According to PBE, Ba<sub>6</sub>GeN<sub>2</sub>Te (#187) ((0001) biaxial strain, ε = +1%) has a cell volume per atom of 34.5 Å3/atom. At the PBE level, Al<sub>2</sub>InNSb<sub>2</sub> (#119) shows a formation energy per atom of -0.01 eV atom⁻¹. According to PBEsol, NbScN<sub>2</sub>I<sub>2</sub> (#187) has a formation energy per atom of -0.62 eV atom⁻¹. At the MACE-MPA-0+D3(BJ) (machine-learned potential) level, NbTaAs<sub>2</sub> (#44) ((100) biaxial strain, ε = +0.8%) shows a strain-induced change in total energy of 2.205 meV atom⁻¹ and a ⟨σ<sub>∥</sub>⟩ (tension positive) of 2.549 GPa. According to PBEsol, cubic GeTe (Fm-3m) has an a of 5.894 Å, a density of 6.496 g/cm^3 and a mean nearest-neighbour (NN) spacing of 2.947 Å. As measured, GeTe (Fm-3m) has a = 5.996 Å (rock salt) and a density of 6.16 g/cm³ (cubic, 298 K). At the PET-OMAD-S (machine-learned potential) level, monoclinic BiSrO<sub>3</sub> (+4.5% biaxial strain in (001), no Poisson relaxation) shows a strain-induced change in total energy of 48.77 meV atom⁻¹ and a ⟨σ<sub>∥</sub>⟩ (tension positive) of 10.21 GPa. At the r2SCAN level, a 2D sheet of GaSe shows an EA of 3.60 eV. At the LAK level, Pd<sub>3</sub>Ge (#221) (remark: doubtful) shows a DOS within ~0.2 eV of E<sub>F</sub> of 0.242 states/eV per atom. According to r2SCAN, Zr2Ti2NbN5 (C2/m) (-2% biaxial strain in the (001) plane) has an a of 10.16 Å, a cell length b of 3.066 Å, a c of 7.785 Å, a density of 6.945 g/cm^3, a mean nearest-neighbour (NN) spacing of 2.145 Å and a distance from titanium to the closest atom in its first coordination shell of 2.089 Å. At the PET-OMat-S (machine-learned potential) level, Al<sub>6</sub>CuCoMo (#107) shows an elastic constant C<sub>44</sub> of 46.31 GPa. According to rVV10, SnMgS<sub>2</sub> (#129) (under 2 GPa pressure) has a cell volume per atom of 24.2 Å3/atom. At the HSE06@PBE level, rhombohedral WS<sub>2</sub> shows a theoretical minimum direct band gap of 2.508 eV. Experimentally, it has a smallest direct gap of 2.06 eV (3R, 77 K, A exciton transition energy, exciton binding not added). According to GW (G₀W₀@PBE), Ta<sub>2</sub>LiRbO<sub>6</sub> (#25) (uniaxial [100] strain of +2%) has a theoretical minimum direct band gap of 3.506 eV. At the GFN1-xTB (tight binding) level, Al5P2As2Sb (I-4m2) (remark: without LO-TO splitting) shows a highest optical phonon frequency at Γ of 425 cm^-1. According to PBE, Pt<sub>9</sub>Fe<sub>2</sub>Mn (#123) has a cell volume per atom of 15.0 Å3/atom. At the r2SCAN level, V<sub>3</sub>LuO<sub>9</sub> (#11) shows a magnetic moment per atom of 0.00 μB per atom.